{"formula": "rock salt magnesium oxide", "case": "(Hᵢ + Li(Mg)) complex, charge -1, spin 1/2, about C3v symmetry, nucleus: Mg with 6 O at 1.98 to 2.12 Å, 3.62 Å from the atom with the most spin, mean of 3 alike", "xc": "HSE06 hybrid DFT", "remark": "this charge is never the stable one; the isotropic part lacks core polarization", "isotropic ²⁵Mg hyperfine coupling a [MHz]": -2.70, "axial ²⁵Mg hyperfine coupling b (A∥ = a + 2b) [MHz]": -0.32}